Calculated properties

Compound	Symmetry	Case	Functional	Remark	Work function [eV]
AlAu2Sc (110)	Fm-3m	6.9 Å thin film	MS-B86bl	-	3.9
Sn2In2Ag3 (110)	C2/m	9.0 Å thin film	r2SCAN+SOC	-	4.3
Cu5Ni2Pt (100)	I4/mmm	3.6 Å thin film	DFT (PBEsol)	-	5.1
Co2Pd2Ni	I4mm	(110) surface, 3.7 Å film	DFT (r2SCAN)	-	4.8
Cu2PtMn (100)	I4/mmm	7.4 Å thin film	r2SCAN+rVV10	-	4.4
AgZr2Hf (110)	P4/mmm	6.7 Å thin film	hybrid DFT (HSE06)	-	3.8
Ni2ZrSi2 (100)	P4/nmm	7.6 Å thin film	DFT (r2SCAN)	-	4.4
NiPdGe (10-10)	P-62m	16.1 Å thin film	DFT (r2SCAN)	-	4.6
tetragonal CuZr2 (110)	-	6.8 Å thin film	DFT (r2SCAN)	-	3.9
Cu2AgAu (110)	Pmmm	8.8 Å thin film	DFT (r2SCAN)	-	4.8
Pd3Ca2 (110)	Cmce	7.0 Å thin film	r2SCAN+rVV10	-	3.7
Cu2SrAs2 (100)	P4/nmm	8.5 Å thin film	r2SCAN+SOC	-	4.1
Cu2Sb2S5	C2/m	sheet, 1 layer	optB88-vdW	-	6.0
Co5ZrHf4 (110)	P4/mmm	6.6 Å thin film	DFT (r2SCAN)	doubtful	4.1
Cu2Hf (11-20)	P6/mmm	10.6 Å thin film	DFT (r2SCAN)	-	4.3
NiPt2Ru3 (010)	Cm	6.8 Å thin film	DFT (PBEsol)	-	4.9
CaZn2GaAl	Imm2	(100) surface, 8.1 Å film	DFT (r2SCAN)	-	3.9
Ag8Ge (100)	I4/mmm	12.9 Å thin film	hybrid DFT (HSE06)	-	4.0
Ni3Fr2S4 (110)	Fmmm	7.6 Å thin film	DFT (r2SCAN)	-	3.4
Cr5V3 (110)	P4/mmm	6.1 Å thin film	DFT (PBEsol)	-	4.9
Ti3Hf3GeSi2 (10-10)	P-62m	18.1 Å thin film	vdW-DF2	-	4.2
RuCoYGe2 (100)	I-4m2	4.0 Å thin film	rMGGAC	doubtful	4.3
Al4PtIr3 (110)	P4/mmm	8.2 Å thin film	r2SCAN+SOC	-	5.1
Rh4TiZr3 (110)	P4/mmm	11.0 Å thin film	hybrid DFT (HSE06)	-	4.1